| formula | system | method | remark | result |
|---|---|---|---|---|
| rutile-structured TiO$_2$ with Ti-site co-substitution of 1 Y and 1 V per 8-f.u. supercell | minimum-energy configuration among those examined, no residual stress, sp. gr. Cm, rutile parent-cell axes (a ≤ b) | DFT (PBEsol) | not checked against measurements; functionals give different forms of the rutile cell | a-axis lattice constant 4.716 Å; b-axis length 4.716 Å; lattice constant c 3.017 Å; formula unit volume V$_{fu}$ 33.45 Å³; maximum lattice angle deviation from 90° 4.4 degrees |
| Cl substituting for Co at the coincidence interface of Si-terminated CoSi2(111) with N-terminated wurtzite AlN(000-1) | one solute atom per 1.10 nm², matched at 9:13 surface cells, rotated by 13.9°, AlN strained by 0.7% and 0.7% | r2SCAN meta-GGA | this method missed its lab check; an idealized interface, with no sites tried inside the AlN; the conductor would break within itself first | Rice-Wang change in cleavage work per impurity atom (negative when embrittling), impurity left on the CoSi$_2$ side of the cleaved interface -2.33 eV; solute effect on work of separation, ΔW$_{sep}$ per unit area, solute on the CoSi$_2$ cleavage surface -0.34 J/m^2 |
| FSG (SiOF) with 7 at.% F (modeled as Si$_{36}$F$_8$O$_{68}$) | one Xe atom, static, min.-energy site, 1 cell, d(center–nearest atom) = 3.61 Å in pristine glass, min. contact d(Xe···F) = 3.64 Å | r²SCAN+rVV10 | the glass is a bond-switching model | net Bader charge of the xenon atom 0.03 e; largest atomic displacement u$_{max}$ (glass atoms only) 0.12 Å; strain energy stored in the glass 0.01 eV |
| SiO2 on Si(001) under 1.5% biaxial tension | interstitial H (charge +1; 4.7 Å into the amorphous SiO2 from the interface; nearest its centre are H at 0.0 Å, O at 1.0 Å and O at 1.4 Å) in a stack | PBEsol on HSE06 geometries | atoms' shifts narrowly missed their lab check; one small model of the interface | defect-induced initial-state ΔE$_B$(O 1s) for one atom at a distance of 1.0 Å from the defect center 2.99 eV; defect-induced initial-state ΔE$_B$(O 1s) for one atom at a distance of 1.4 Å from the defect center 1.86 eV; defect-induced initial-state ΔE$_B$(Si 2p) for one atom at a distance of 2.3 Å from the defect center 1.47 eV; defect-induced initial-state ΔE$_B$(O 1s) for one atom at a distance of 2.3 Å from the defect center 1.31 eV; initial-state Si 2p BE shift due to the defect for the atom with the lower of 2 distinct values 2.4 Å from its center 1.25 eV; defect-induced initial-state Si 2p binding-energy shift for one atom 2.4 Å from the defect center (higher-valued of 2 site types at that distance) 1.40 eV |